Calculated properties

1. rhombohedral SnSi8C(11-20) slab (space group No. 160), film 7.5 angstroms in thickness: PBEsol work function 4.95 eV
2. monoclinic ScAu8Ga2(001) slab (space group No. 12), film 19.4 angstroms in thickness: PBEsol work function 4.43 eV